HSE06 gives substitutional silver (Ag(Si)) in diamond cubic elemental silicon (space group Fd-3m) (charge -1, spin 1, about C3v symmetry, nucleus: Si with 4 Si at 2.36 Å, 5.94 Å from the atom with the most spin, mean of 6 alike) (remark: the ground state is unsure; the isotropic part lacks core polarization) an isotropic part of the ²⁹Si hyperfine tensor of -13.2 MHz and a ²⁹Si anisotropic hyperfine parameter b (with A∥ = a + 2b) of -2.18 MHz. rev-vdW-DF2 gives the band of the wag of NH2 bonded to Si (one mode per cell) on a-Si3N4 surface (4.3 NH2 nm⁻², 4.3 NH nm⁻²) (supercell cross-section 1.2 nm²) (remark: such values missed their lab check in r2SCAN+rVV10; one small patch, and a learned potential made the glass; less sure, as it couples to atoms that were held) a harmonic normal-mode frequency of 664 1/cm. ωB97M-V//ωB97X-D3(BJ) predicts that gaseous AsO⁻ (triplet, anion of: arsenic monoxide) (remark: the singlet is spin-contaminated, so the true gap is probably about twice this) has a singlet–triplet electronic energy gap (E_S − E_T) of 0.24 eV. r2SCAN + harmonic transition-state theory predicts that helium hopping between interstitial positions in copper dialuminide (CuAl2) (space group I4/mcm) (at 1 bar He, parallel to [001] (fastest direction), dilute-solution model ignoring compound formation) (remark: not checked against measurements) has a log10 P (permeability in atoms/m/s, T = 100 °C) of -23.1, a log10 P (permeability in atoms/m/s, T = 400 °C) of -5.6 and a log10 P (permeability in atoms/m/s, T = 800 °C) of 2.5. r2SCAN+rVV10 gives wurtzite-type GaN with calcium substituted on 4.17% and zirconium on 4.17% of the cation sites (zero stress, single Ga44Ca2Zr2N48 SQS, homogeneous polarization switching via the nonpolar h-BN-like phase) (remark: not checked against measurements) a ΔE_sw (switching barrier) of 410.1 meV per formula unit, an energy of the switched state relative to the initial state, with the dopant sites unchanged of 3.8 meV per formula unit and a ferroelectric polarization P_s along c, half of the total reversal 2P_s of 129.1 μC/cm2. r2SCAN gives β-Ga2O3 (space group C2/m) doped with 3.2×10²¹ cm⁻³ Si (8.33% substitution on the Ga sublattice) (charge-neutral periodic doping, site bonded to 4 oxygen atoms, cell fixed to the undoped r2SCAN lattice, no spin-orbit interaction) (remark: not checked against measurements) a rigid-band Fermi level above the CBM of the pristine host at the same electron density of 1.895 eV and a rigid-band DOS at E_F of the host at the same n-type carrier concentration of 3.6e+21 per eV per cm³. LAK on r2SCAN geometries gives an O atom (bonded to 3 In and 1 Zn at 1.98 to 2.25 Å) in amorphous In-Ga-Zn oxide (In:Ga:Zn = 2:1:3) (defect-free, quenched sample 1) (remark: such values missed their lab check; a learned potential made the glass) a ¹⁷O quadrupolar coupling constant C_Q of 3.01 MHz. HSE06 (relaxed in HSE06) gives F on O's site in amorphous In-Zn oxide (In:Zn = 1:3) (at an O site originally bonded to Zn at 1.93 Å, Zn at 2.02 Å, Zn at 2.03 Å, In at 2.11 Å) (remark: a learned potential made the glass; not checked against measurements; one site in one model) a (+1/-1) charge transition level below the CBM of -0.74 eV. optB88-vdW//r2SCAN+rVV10 predicts that the reaction O-H* + Ru(chd)(CO)3 → O-Ru(CO)3(chd·H)* (Ru(chd)(CO)3 = tricarbonyl(1,3-cyclohexadiene)ruthenium) on a-Al2O3 slab with 7.2 surface OH per nm² (simulation cell cross-section 1.11 nm²) (remark: r2SCAN+rVV10 missed its lab check on barriers; a lower path may exist; one patch of a glass that a learned potential made; the slab has a lower form) has an activation barrier from the adsorbed state of 1.92 eV and a transition-state energy relative to the separated reactants of 0.83 eV. r2SCAN+rVV10//rev-vdW-DF2 gives Rh(CH2CHCH2)3* on CH2CHCH2-precovered Rh(111), 3.2 CH2CHCH2 nm⁻² (cell cross-section 1.57 nm^2) (remark: the same calculation in rev-vdW-DF2 missed its lab check on clean surfaces; the slab's lower magnetic state isn't used) an adsorption energy E_ads (negative = bound) of -0.52 eV. RPBE//rev-vdW-DF2 predicts that C2H5(a) → C2H4(a) + H(a) on the Al-terminated (100) face of RuAl (remark: not checked against measurements) has an energy of reaction with all species adsorbed separately of 0.50 eV. rev-vdW-DF2 gives the step in which adsorbed CH3C(CH)(CH3)NH2 and adsorbed O react to give adsorbed CH3C(C)(CH3)NH2 and adsorbed OH on Mo(110) (remark: this method missed its lab check) an activation barrier from reactants adsorbed at infinite separation of 1.30 eV. r2SCAN on r2SCAN+rVV10 geometries gives the reaction Si-N + HCl → Si-Cl + H-N of one molecule with one Si-N bond in amorphous hydrogenated silicon carbonitride (a-SiCN:H) containing 39 at.% hydrogen (Si36N22C28H54 model) (one site selected as typical, initial bond length 1.77 Å, attacked Si linked to 3 N and 1 C, leaving-group N to 3 Si at 118° and 122° to the bond being broken) (remark: not checked against measurements; the glass is a bond-switching model; the molecule is no longer intact at the start) an energy of the unreacted molecule adjacent to the bond vs. the isolated molecule and guest-free glass of -0.25 eV. r2SCAN gives polar orthorhombic (Pca21) HfO2 with Sc on 12.5% of the cation sites and Nb on 12.5% of the cation sites (stress-free, one quasi-random Hf24Sc4Nb4O64 cell) (remark: not checked against measurements) a lattice constant a of 5.236 Å, a lattice constant b of 5.005 Å and a lattice parameter c of 5.043 Å. harmonic transition-state theory on rev-vdW-DF2 gives the bond-breaking step that turns adsorbed AlClI2 into adsorbed AlI2 plus chlorine adatom on Al/Rh-terminated RhAl(110) (remark: this method missed its lab check on barriers; the saddle has no imaginary mode on a rigid slab) a log10 γ at 300 °C, γ = reaction probability per gas-surface collision of 0.0. DD-r2SCAN gives a rhenium substitutional on silicon (Re(Si)) in 4H-carborundum (Si(k) site, total magnetization 2 μ_B (q = +1) and 1 μ_B (q = 0)) (remark: such values missed their lab check) a vertical PL energy, conduction band electron captured by the defect at q = +1 of 1.06 eV, an E_abs for electron photoemission to the conduction band from q = 0 (vertical) of 1.62 eV, an E_em^vert (h⁺ capture, initial q = 0) of 1.88 eV and a Franck-Condon photoionization energy for hole release from charge +1 of 2.44 eV. scalar-relativistic r2SCAN predicts that a single gas-phase pair of neutral Ga and Cd atoms (lowest unrestricted SCF solution located) has an expectation value of the S² operator with the atoms 2.2 Å apart of 0.76, an expectation value of the S² operator with the atoms 2.4 Å apart of 0.76 and an expectation value of the S² operator with the atoms 2.6 Å apart of 0.76. r2SCAN+rVV10//rev-vdW-DF2 gives SiCl3N(CH3)2(ads) → N(CH3)2(ads) + SiCl3(ads) on hexagonal MoSi2(10-11) (Si termination) (remark: the same calculation in rev-vdW-DF2 missed its lab check) a transition-state energy relative to the adsorbed reactant of 1.06 eV and an E_TS − E(gas-phase reactant) of 0.38 eV. r2SCAN ΔSCF on HSE06 geometries predicts that an N atom (bonded to 3 Si at 1.74 to 1.79 Å; 2.7 Å into the amorphous Si3N4 from the interface) in a stack of SiO2/Si3N4 (model 2) (remark: atoms' shifts narrowly missed their lab check; one small model of the interface) has a N 1s binding energy shift relative to the average inside the amorphous Si3N4 of 0.21 eV. ωB97X-D3(BJ) predicts that gaseous PbF⁺ (singlet, cation of: lead monofluoride) has a ZPE of 0.039 eV and a vibrational wavenumber in the harmonic approximation of 633 1/cm. r2SCAN+rVV10 gives a C atom (in C8H13Pt; bonded to H, 2 C and Pt; one of 2 alike) of the adsorbed product of the step Pt(MeCp)Me3 → Pt(MeCp)Me2* + Me* on pristine Ir(111) (surface concentration Γ = 0.98 nm⁻²) (remark: the product may have lower forms) a bonded C–H distance of 1.08 Å, a carbon–carbon bond length of 1.42 Å, a bonded C–Pt distance of 2.34 Å and a height h above the top non-H atom of the adsorbate-free slab of 3.6 Å. ωB97M-V/SMD//B3LYP-D4 with 12 explicit outer waters gives the aqueous equilibrium [TeCl3(OH)(H2O)] + Cl⁻ + H⁺ ⇌ [TeCl4(H2O)2] (remark: not checked against measurements, and ωB97M-V/SMD's mean absolute error on binding constants is 1.8 log units) a decadic logarithm of K_eq at 25 °C of -10.4 and a standard Gibbs free energy of reaction at 25 °C of 59.4 kJ/mol. ωB97M(2)//PBE0-D3(BJ) predicts that the gas-phase reaction CH2F2 → CHF2 + H (remark: not checked against measurements) has a ΔH_298K of reaction of 423.9 kJ/mol. RPBE on r2SCAN+rVV10 geometries predicts that single Cd adatom on a free-standing pristine hexagonal SiO2 bilayer (remark: the same calculation in r2SCAN+rVV10 missed its lab check) has an E_ads at the most favorable site, referenced to the isolated atom, positive for binding of -0.15 eV and a transition-state energy for penetration relative to the free atom of 2.48 eV.